Y8P3S4 (C2/m), neutral S vacancy (site 3 of 3), 30-atom cell, from the pure elements | PET-OMat-S (machine-learned potential) | formation energy 4.37 eV
As2OS2 (P1, No. 1), neutral vacancy on the As sublattice (V(As)) (site 4 of 4), 30-atom cell, chemical potentials of the pure elements | r2SCAN+D3(BJ) | formation energy 1.61 eV
Sc4AuSeS2 (P2/m, No. 10), neutral vacancy on the Se sublattice (V(Se)), 32-atom cell, chemical potentials of the pure elements | mBEEF (remark: doubtful: it includes the strain energy of another functional's geometry) | formation energy 3.60 eV
TaGe2 (P3212, No. 153), neutral vacancy on the Ta sublattice (V(Ta)), 27-atom simulation cell, Ge-rich chemical potentials | r2SCAN+rVV10 (remark: doubtful: it includes the strain energy of another functional's geometry) | formation energy 1.77 eV